First-principles data

With DFT (r2SCAN), we obtain for F migration by the interstitial mechanism in NbN in P-6m2 (at the highest saddle for diffusion along [001], F next to 3 N and 6 Nb) a shortest fluorine-nitrogen distance of 2.04 Å, a shortest fluorine-niobium distance of 2.28 Å, a d(F–nearest ideal N site) of 1.72 Å and a F jump distance of 2.90 Å.
With HSE06 on r2SCAN geometries, we obtain for an O atom (bonded to 2 Ga and 1 Zn; 3.98 Å from the defect) at interstitial H (charge -1; as H on metal; nearest metals Zn at 1.7 Å, Ga at 1.7 Å, Zn at 2.5 Å, Ga at 2.9 Å and Ga at 3.1 Å) in amorphous Ga-Zn-O with Ga:Zn = 5:1 (remark: such values missed their lab check; a learned potential made the glass; usually not the lowest form at this charge) an electric quadrupole coupling constant C_Q of the O-17 nucleus of 6.27 MHz.
Calculations on the reaction O-AlEt2* + H2O → O-AlEt(OH)* + C2H6 (co-reactant's ligand exchange; following O-H* + AlEt3 → O-AlEt2* + C2H6; the grafted Al is bonded to one O and one OH of the surface) on amorphous Ta2O5 with a surface OH concentration of 4.7 per nm² (1.27 nm² cell) with transition-state theory on HSE06-D3(BJ)//r2SCAN+rVV10 (remark: r2SCAN+rVV10 missed its lab check on barriers; a lower path may exist; one patch of a glass that a learned potential made) yield a lg(r/s⁻¹) per free surface site, gas → TS, 1 Torr, 100 °C of -0.9, a lg(r/s⁻¹) per free surface site, gas → TS, 1 Torr, 200 °C of -0.2, a lg(r/s⁻¹) per free surface site, gas → TS, 1 Torr, 300 °C of 0.2, a lg(r/s⁻¹) per free surface site, gas → TS, 1 Torr, 400 °C of 0.5, a log10 of the rate constant in s⁻¹ from the adsorbed state at 100 °C of 0.0 and a log10 of the rate constant in s⁻¹ from the adsorbed state at 200 °C of 2.7.
With hybrid DFT (HSE06), we obtain for oxygen vacancy near the a-ZrO2/a-SiO2 interface (0.3 Å into the amorphous ZrO2 from interface 1) (remark: one site in one model; shallow levels aren't counted; a lower structure may be missing) a most stable defect charge state with the Fermi energy at the amorphous ZrO2 valence-band edge of 2 e and a charge state of lowest formation energy at the conduction band minimum of amorphous ZrO2 of -2 e.
With r2SCAN+rVV10//rev-vdW-DF2, we obtain for the reaction Rh(EtCp)(cod)* → Rh(EtCp)* + cod* on Rh(211) precovered with 1.1 (EtCp) per nm² (1.78 nm² cell, cod: 1,5-cyclooctadiene) (remark: the same calculation in rev-vdW-DF2 missed its lab check on clean surfaces' barriers; the clean surface was searched harder than the layer; DFT didn't follow the whole path; the slab's lower magnetic state isn't used; the clean surface's value is doubtful) a coverage-induced shift of the transition-state energy from its clean-surface value, both relative to the gas phase of 0.33 eV.
With HISS + one-dimensional multiphonon theory with HSE06 coupling, we obtain for manganese replacing silicon in beta-carborundum (net spin 2 μB at charge +1 and 3 μB at charge 0) (remark: other routes probably dominate; such values missed their lab check badly, and real capture can be far faster) a hole capture cross section by direct multiphonon emission at 300 K for the defect in charge state 0 of 2.1e-19 cm².
With DFT (PBEsol), we obtain for the band of the symmetric C-H stretch of CH3 bonded to N (2 modes per cell) at the reacting site after the step Si-H* + Hf(NEtMe)4 → Si-Hf(NEtMe)3* + HNEtMe on Si0.5Ge0.5(100)-(2×1), with one H on each dimer atom (1.2 nm² cell) (remark: not checked against measurements; one random arrangement of the alloy; the product may have lower forms) an IR band intensity per simulation cell (electric field along the surface normal) of 3.4 km/mol.
Calculations on tetragonal (P4mm) PbZr0.5Ti0.5O3(001) sandwiched between short-circuited Ir(001) electrodes (17 cation planes thick, ending in PbO, ordered alloy, fcc Ir strained to fit the film, abrupt single-domain model, planes counted from the interface that the polarization points away from) with r2SCAN+rVV10 (remark: not checked against measurements) yield an out-of-plane polar shift between the cation and anion sublattices at cation layer 1 of 0.57 Å, an out-of-plane polar shift between the cation and anion sublattices at cation layer 2 of 0.34 Å, an out-of-plane polar shift between the cation and anion sublattices at cation layer 3 of 0.49 Å, an out-of-plane polar shift between the cation and anion sublattices at cation layer 4 of 0.36 Å, an out-of-plane polar shift between the cation and anion sublattices at cation layer 5 of 0.49 Å and an out-of-plane polar shift between the cation and anion sublattices at cation layer 6 of 0.37 Å.